{"compound": "W5Mo4", "space_group": "P-3m1", "system": "applied [1-100]–[0001] shear of +1.5%", "method": "r2SCAN", "electronic DOS in a window of about ±0.2 eV centered on the Fermi energy [states/eV per atom]": 0.480, "total energy per atom referenced to zero strain [meV per atom]": 1.635, "shearing stress [GPa]": 2.292}